First-principles data

DFT-PBEsol run on Ge₄Se₅O₃ (P1) (remark: doubtful: the cell and its end members may not have kept one structure) finished: excess enthalpy over a mechanical mixture of P41212 GeO₂ and P41212 GeSe₂ = 72.23 meV atom⁻¹